Crystal	Symmetry	Functional	Remark	ΔH_f [eV per atom]
SrNiSe3	P6_3mc, #186	AM05	doubtful	-0.81
Rb3K2AuSb2	R-3m, #166	PET-OMAD-S (machine-learned potential)	-	-0.45
CdAlNO	Pmc2_1, #26	HSE06	-	-1.36
HfSn2S4Se2	C2/m	LDA	doubtful: it includes the strain energy of another functional's geometry	-0.80
Pt7Ag	Fm-3m, #225	BEEF-vdW	-	0.00
C14H4Br6N4	P-1, #2	rVV10	-	0.00
La2Ag4Al3Si	P-4m2	OFR2	doubtful: it includes the strain energy of another functional's geometry	-0.36
Mo3Co4Sn2	P-3m1, #164	r2SCAN	doubtful: it includes the strain energy of another functional's geometry	0.16
Ti2Nb2WRu3	I4mm, #107	HSE06	doubtful: it includes the strain energy of another functional's geometry	-0.56
Sr2CdBi2	Cmc21	SevenNet-0 (machine-learned potential)	-	-0.72
Sn2ZnSb2	P3m1	PET-MAD-S 1.6 (machine-learned potential)	-	0.13
Fe3Co3Ni2	Immm	HSE06	-	-0.33